First-principles data

Pt2ThKSb2 (P-3m1) / r2SCAN+rVV10 / states at the Fermi level: 0.29 per eV per atom
CdCu2GeTe3Se (Cm) / r2SCAN+rVV10 shifted to the HSE06 gap / refractive index at 589 nm (at 21° from c): 3.08 / refractive index at 589 nm (at 15° from a): 3.06 / refractive index at 589 nm (along b): 3.12
AlIn7Mg4 (P-3m1) / r2SCAN / electrons per atom (filled shells, In 5s): 1.4 / band centre from the Fermi level (filled shells, In 5s): -5.08 eV / electrons per atom (filled shells, In 5p): 2.3 / band centre from the Fermi level (filled shells, In 5p): -3.26 eV / electrons per atom (filled shells, Al 3p): 1.8 / band centre from the Fermi level (filled shells, Al 3p): -4.02 eV
FeAg2F6 (C2/m) / r2SCAN+U / field gradient Vzz (Ag): 8.13 ×10²¹ V/m² / field gradient's asymmetry (Ag): 0.43 / field gradient Vzz (Fe): -3.07 ×10²¹ V/m² / field gradient's asymmetry (Fe): 0.11
HgLiO (C2/m) / r2SCAN+rVV10 / field gradient Vzz (Li): 0.28 ×10²¹ V/m² / field gradient's asymmetry (Li): 0.76 / quadrupole coupling size (Li): 0.271 MHz / highest NQR line (Li): 0.148 MHz / field gradient Vzz (O): 8.62 ×10²¹ V/m² / field gradient's asymmetry (O): 0.27
Ba4Ag2N (I4/mmm) / r2SCAN / unscreened plasma energy of free electrons: 2.28 eV / least unscreened plasma energy over polarisations: 1.62 eV / lowest plasmon: 3.87 eV / width of clear window above plasmon: 0.00 eV / sunlight absorbed by an opaque piece: 56 % / daylight through a 10 nm film: 53 %
TiCl3 (C2/c) / r2SCAN+U+rVV10 / elastic constant (C44): 6.5 GPa / elastic constant (C55): 5.4 GPa / elastic constant (C66): 18.1 GPa / elastic constant (C15): 1.5 GPa / elastic constant (C25): -1.5 GPa / elastic constant (C35): 0.3 GPa
Pd2NiSc3 (P-3m1) / r2SCAN / permittivity at 633 nm (ε1): -3.8 / permittivity at 633 nm (ε2): 7.7
V9Ta4 (R-3m) / r2SCAN / resistivity times mean free path along worst axis: 22.4 ×10⁻¹⁶ Ω m² / spin polarisation of current: -12 %
Zn3AgLa2 (Fmmm) / r2SCAN / colour CIELAB (L*): 85 / colour CIELAB (a*): -3 / colour CIELAB (b*): 10 / colour CIELAB (C*): 10
VAmSrO4 (I4mm) / HSE06 / computed least direct gap: 0.77 eV
Al7GaN8 (Cm) / r2SCAN / electrons per atom (filled shells, N 2p): 4.6 / band centre from the valence band top (filled shells, N 2p): -2.36 eV
Sc2HoNa3Se6 (C2/m) / r2SCAN / nearest neighbours (Sc–Se): 2.74 Å / nearest neighbours (Ho–Se): 2.83 Å / nearest neighbours (Na–Se): 2.94 Å
KHIF (Cm) / r2SCAN+rVV10 / hole mass (along b): 2.0 m_e / hole mass (at 2° from a): 2.1 m_e / hole mass (at 2° from the normal to the ab plane): 11 m_e
RuNiYb2O6 (C2/m) / r2SCAN+U / computed band gap: 0.0 eV
PdCa6Sr2 (Fm-3m) / r2SCAN / interband ε2 (0.5 eV): 63 / interband ε2 (0.75 eV): 36 / interband ε2 (1 eV): 22 / interband ε2 (1.25 eV): 15 / interband ε2 (1.5 eV): 11 / interband ε2 (2 eV): 5.0